a mean-field microkinetic model on rev-vdW-DF2 (worse than guessing on published processes) run on thermal ALD cycle Co(CO)3(NO) / purge / (CH3)2NNH2 / purge for Co on Co(0001), doses: 10 Pa for 2 s then 100 Pa for 10 s, with 5 s purges (remark: this model missed its lab check; may miss an oxide, with no Hubbard U; the model has no sink for the precursor's carbon, so any that stays limits growth; no growth of Co, with solid Co3O4 favoured; that may be false, as this functional puts deposition too far uphill) finished: net Co growth per cycle (100 °C) = 0.00 atoms/nm²